{"formula": "gaseous MoHCl4⁻", "case": "triplet, anion of: tetrachlorohydridomolybdenum", "xc": "ωB97X-D3(BJ)", "q_Hirshfeld(Mo) [e]": 0.45, "q_Hirshfeld(H) [e]": -0.11, "least positive Hirshfeld partial charge among the chlorine atoms [e]": -0.40, "highest q_Hirshfeld among the Cl atoms [e]": -0.27, "net Hirshfeld spin population at the Mo site": 1.66, "net Hirshfeld spin population at the H site": -0.01}
{"formula": "ZrO2:Ga,F (antipolar Pbca, Ga = 12.5% of cations, F = 6.25% of anions)", "case": "zero stress, one Zr28Ga4O60F4 special quasirandom structure (SQS)", "xc": "r2SCAN+rVV10", "remark": "not checked against measurements", "E − E_Pca2_1 [meV per formula unit]": 12.6}
{"formula": "the reaction CH3C(CH2)NH2* → CH3C(CH)NH2* + H* on Si-terminated CoSi2(111)", "xc": "harmonic transition-state theory on optB88-vdW//rev-vdW-DF2", "remark": "the same calculation in rev-vdW-DF2 missed its lab check on barriers", "200 °C forward rate constant, log10(k/s⁻¹)": 6.4, "300 °C forward rate constant, log10(k/s⁻¹)": 7.6, "400 °C forward rate constant, log10(k/s⁻¹)": 8.4, "log10 of the backward rate constant in site⁻¹ s⁻¹ at 300 °C and unit coverages": 6.5, "log10 of the probability of reaction per surface impingement from the gas at 300 °C": -0.3}
{"formula": "Ta", "sg": "Im-3m", "case": "in tension along [210], other stresses relaxed", "xc": "r²SCAN", "remark": "this method missed its lab check", "ideal tensile strength σ_ideal at the first Cauchy stress maximum [GPa]": 17.4, "normalised ideal strength σid/E": 0.107}
{"formula": "isolated MgO(100) slab of 8 cation planes built from the B1 (Fm-3m) phase", "case": "2×2 slab, coverage of 4 H2O per 35 Å² on each face", "xc": "r2SCAN+rVV10", "remark": "not checked against measurements; sensitive to the arrangement of H", "magnitude of the vacuum potential step across the slab [eV]": 0.00, "ionisation potential shift relative to the clean slab (measured from the bulk valence band maximum, averaged over the two faces) [eV]": -0.48}
{"formula": "[WF5(OH)](aq) + HF ⇌ [WF6(H2O)](aq)", "xc": "DLPNO-CCSD(T)/CBS//B3LYP-D4 plus ωB97M-V/SMD solvation with no outer waters", "remark": "not checked against measurements, and ωB97M-V/SMD's mean absolute error on binding constants is 8.1 log units", "logarithmic equilibrium constant log K at 25 °C": -5.1}
{"formula": "a single W adatom on Pt(111)", "xc": "PBEsol", "remark": "the same calculation in r2SCAN+rVV10 missed its lab check on barriers", "ΔE_hop, easy direction [eV]": 0.420, "barrier for replacement of a surface-layer atom by the adatom (exchange process) [eV]": 1.258}
{"formula": "one iron atom on free-standing monolayer 1H-MoTe2 with oxygen in place of one tellurium of the upper face", "case": "at the preferred binding site", "xc": "r2SCAN+rVV10", "z (mid-plane of the sheet = 0) [Å]": 0.85, "Bader partial charge of iron [e]": 0.52, "Hirshfeld moment on Fe [μB]": 2.51, "total magnetization [μB]": 2, "distance of closest approach between Fe and O atoms [Å]": 1.86, "distance of closest approach between Fe and Mo atoms [Å]": 2.29}
{"formula": "hydrogenated amorphous SiCN with 39 atomic percent hydrogen (simulated as Si36N22C28H54)", "case": "reaction Si-C + NH3 → Si-NH2 + H-C of one molecule with one Si-C bond, one scissile bond (1.89 Å) chosen for a low-lying product state, attacked Si centre bound to 1 H, 1 N and 2 C, leaving-group C bound to 1 H and 3 Si at 90°, 110° and 146° to the scissile bond", "xc": "r2SCAN+rVV10", "remark": "the glass is a bond-switching model; rough, as the saddle's unstable mode wasn't resolved", "ZPE(TS) − ZPE(free gas) − ZPE(empty glass) [eV]": 0.10}
{"formula": "Pca2₁ Hf0.5Zr0.5O2 with Gd on 12.5% and Ta on 12.5% of the cation sites", "case": "zero stress, one Hf12Zr12Gd4Ta4O64 special quasirandom structure (SQS)", "xc": "r2SCAN+rVV10", "effective coordination number of tantalum": 6.4, "average bond distance of Ta to its bonded neighbors [Å]": 2.038, "effective coordination number of oxygen": 3.3, "average bond distance of O to its bonded neighbors [Å]": 2.133}
{"formula": "SiOCH model surface of methylated a-SiO2 (2.8 Si-CH3/nm², 1.4 OH/nm²)", "case": "reaction Ru(tmm)(CO)3 → Ru(tmm)(CO)2* + CO (Ru(tmm)(CO)3 = tricarbonyl(trimethylenemethane)ruthenium) at a full inhibitor layer of butylphosphonic acid (bound by BuPO3H2 + OH* → PC4H10O3* + H2O; 0.7 per nm²), 10 Pa gas pressure, 1.45 nm² cell", "xc": "transition-state theory on rev-vdW-DF2//r2SCAN+rVV10", "remark": "not checked against measurements; one patch of a glass that a learned potential made; the slab may have a lower form; with estimated vibrations", "Arrhenius activation energy for reaction from the adsorbed state (250 °C) [eV]": 1.88, "log10 of the rate constant from the adsorbed state in s⁻¹ at 250 °C": -5.1, "log10(k_−1/s⁻¹) for the reverse step at 250 °C": 11.9, "activation energy from the local Arrhenius slope for gaseous product desorption at 250 °C [eV]": 0.13, "log10 of the rate coefficient for desorption of the gaseous product in s⁻¹ at 250 °C": 12.8, "decadic logarithm of the reaction probability per incident molecule at 250 °C": -18.8}
{"formula": "layered hexagonal AlN alloyed with In (8.33% of the cation sublattice), flat layers imposed", "case": "εxx = εyy = -3% referred to the wurtzite phase's (0001) plane, one SQS realization, Al44In4N48", "xc": "r2SCAN+rVV10", "unit-cell volume per cation site [Å^3]": 20.00, "c/a": 1.637, "average in-plane stress (positive = tensile, negative = compressive) [GPa]": -45.5}